Simulation summary

Formula; Symmetry; Method; Result
Ca3AsN; Pnma; DFT-r2SCAN; "number of 4s electrons per arsenic atom in filled states 1.8; As 4s-band center vs. VBM (occupied states) -9.77 eV; number of 4p electrons per arsenic atom in filled states 4.9; As 4p-band center vs. VBM (occupied states) -1.72 eV; number of 2p electrons per nitrogen atom in filled states 4.9; N 2p-band center vs. VBM (occupied states) -1.39 eV"
Pd5Sb2Te2; C2/m; DFT-r2SCAN; "real part of the relative permittivity at 633 nm -11; imaginary permittivity ε″ at 633 nm 17"
MgMo2Si2; P4/mbm; DFT-r2SCAN; "plasma frequency 1.50 eV; root mean square (RMS) electron velocity on the Fermi surface 3.05 ×10⁵ m/s; ρλ 72.8 ×10⁻¹⁶ Ω m²; min. plasma freq. 1.13 eV; maximum plasma frequency 2.04 eV; best-axis ρλ 42.2 ×10⁻¹⁶ Ω m²"
BaCuV2O7; Pnma; r²SCAN+U; μ0M 0.075 T
Rb2NpSi3O9; P63/m; r²SCAN+U; net magnetic moment μ 0.00 μB per atom
C26H20B2Br2N4O4; P-1; r²SCAN+rVV10; "energy above the convex hull 272 meV atom⁻¹; cohesion energy 5.27 eV per atom; ρ 1.75 g/cm³"
Cs3Pb2Cl4F3; Imm2; r²SCAN+rVV10; "electron DOS effective mass 4.7 m_e; conduction band effective density of states Nc at 300 K 2.5e+20 cm^-3; energy separation between the two lowest conduction bands 0.00 eV; mh* 0.68 m_e; mdh* 1.3 m_e; effective valence band density of states (300 K) 3.8e+19 cm^-3"
Sm3CoGaS7; P63; DFT-r2SCAN; "electron DOS effective mass 5.0 m_e; conduction band effective density of states Nc at 300 K 2.8e+20 cm^-3; energy separation to the next conduction band of the same spin 0.44 eV; mh* 5.7 m_e; mdh* 4.9 m_e; effective valence band density of states (300 K) 2.7e+20 cm^-3"
HfV2Pd9; I4/mmm; DFT-r2SCAN; net magnetic moment μ 0.00 μB per atom
KBiPdCl6; P312; r²SCAN+rVV10; splitting between the top valence band and the next same-spin band 0.00 eV
C6H6CuIN2O; P21/c; r²SCAN+rVV10; electron effective mass 34.00 m_e
C8H6F3N5O2; P-1; r²SCAN+rVV10; "shortest H–N bond length 1.05 Å; shortest C–H bond length 1.08 Å; shortest C–O bond length 1.25 Å; N–N nearest-neighbor distance 1.31 Å; shortest C–N bond length 1.33 Å; shortest C–F bond length 1.34 Å"